formula & symmetry & system & functional & result \\
\hline
PrCu2Si2 & I4/mmm & - & DFT-r2SCAN & mass per unit volume 6.49 g/cm^3; energy above the lowest-energy combination of other phases -71 meV atom⁻¹; DOS(E$_F$) 0.24 per eV per atom \\
tantalum vanadium hydride (TaV$_3$H$_4$) & C2/m & - & DFT-r2SCAN & ω$_{max}$(Γ) without LO-TO splitting 1598 cm-1; lowest optic-mode frequency ω$_{opt}$,min 156 cm-1; frequency of H vibrating in phase with its periodic images 1383 cm-1 \\
O3 Rb2 Te1 & C2/m & - & r2SCAN+rVV10 & heat of formation -1.64 eV per atom \\
Ba2LaTaO6 & R-3 & - & DFT-HSE06 & net magnetization 0.00 μ_B/atom \\
strontium bismuth oxide (SrBi$_2$O$_6$) & P$\bar{3}$1m & - & DFT-r2SCAN & net magnetization 0.00 μ_B/atom \\
intermetallic ScNi$_4$Ga & F$\bar{4}$3m & element: Ni & DFT-r2SCAN & average screening-induced shift of the nickel 2p3/2 level -0.25 eV \\
TcOsAl2 & P4/mmm & - & DFT-PBEsol & average volume per atom 13.7 A^3/atom \\
hafnium zinc nitride (Hf$_2$ZnN) & P6$_3$/mmc & - & r2SCAN+rVV10 & average volume per atom 15.4 A^3/atom \\
calcium cadmium phosphide (CaCd$_2$P$_2$) & P$\bar{3}$m1 & - & r2SCAN+rVV10 & min ω$_{opt}$(Γ) 78 cm-1; ω$_{max}$(Γ) with LO–TO splitting 315 cm-1; mean polar phonon frequency 202 cm-1 \\
rubidium sodium tin phosphide (RbNaSn$_2$P$_2$) & P$\bar{6}$m2 & - & optB88-vdW & average volume per atom 28.9 A^3/atom \\
intermetallic Lu$_2$NbRuOs$_2$ & P4/mmm & - & DFT-r2SCAN & net magnetization 0.00 μ_B/atom \\
S1 Sb2 Se2 & P2$_1$/m & - & DFT-r2SCAN & low-frequency dielectric constant 64.6 \\